Simulation summary

Sn5Ge3 in P-43m (-1.2% biaxial strain in the (001) plane) was studied in LAK, where its density of states within about 0.2 eV of the Fermi energy equals 0.010 states/eV per atom.
2H-silicon was studied in GFN1-xTB (tight binding), where its C33 equals 171.1 GPa, its C44 equals 34.59 GPa, its Voigt-Reuss-Hill Poisson ratio ν_VRH equals 0.271, its theoretical Vickers hardness (Hv, empirical model) equals 6.768 GPa, its polycrystalline longitudinal sound velocity equals 8.208 km/s and its transverse sound velocity vt of the polycrystalline aggregate equals 4.601 km/s. Measurements on Si (Fd-3m) find a Poisson's ratio of 0.22 (298 K), a longitudinal speed of sound of 9.2 km/s and a transverse speed of sound of 5.41 km/s. Measurements on Si (cubic, Fd-3m) find a Knoop hardness of 1150 kgf/mm² (298 K).